TiO$_{2}$:La (rutile, 2 La_Ti + 1 V_O in 8 f.u.), lowest-energy configuration found, (110) film coherently strained to SnO$_{2}$, space group P1 by r²SCAN+rVV10 (remark: not checked against measurements; the rutile cell is probably only metastable; the rutile cell is partly reconstructed; for one orientation of the dopants; the film keeps a shear from its dopants' order) -> imposed in-plane lattice strain via the basal cell edge (+ = tensile) -4.84 %, ε$_{in}$-plane imposed through lattice constant c (tensile strain positive) 3.64 %
TiO$_{2}$:Ga (rutile, 2 Ga_Ti + 1 V_O in 8 f.u.), lowest-energy configuration found, (101) film coherently strained to RuO$_{2}$, space group P1 by DFT (PBEsol) (remark: not checked against measurements; for one orientation of the dopants; the film keeps a shear from its dopants' order) -> imposed in-plane lattice strain via the basal cell edge (+ = tensile) -2.78 %, ε$_{in}$-plane imposed through lattice constant c (tensile strain positive) 4.24 %
TiO$_{2}$:Ga (rutile, 2 Ga_Ti + 1 V_O in 8 f.u.), lowest-energy configuration found, (110) film coherently strained to SnO$_{2}$, space group P1 by r²SCAN+rVV10 (remark: not checked against measurements; for one orientation of the dopants; the film keeps a shear from its dopants' order) -> imposed in-plane lattice strain via the basal cell edge (+ = tensile) 3.64 %, ε$_{in}$-plane imposed through lattice constant c (tensile strain positive) 7.64 %